According to PBEsol on HSE06 geometries, W on Si's site in diamond cubic Si in Fd-3m (charge -1, spin 1/2, about D2d symmetry, nucleus: W with 4 Si at 2.41 Å, part of the defect and with the most spin) has an atomic spin population (Voronoi partitioning) of 0.718 electrons.